Computed values

According to r²SCANh, ZnHgSe2 (space group #65) (remark: doubtful: it includes the strain energy of another functional's geometry) has an energy of mixing from HgSe and ZnSe in the P42/mnm structure of 15.47 meV/atom.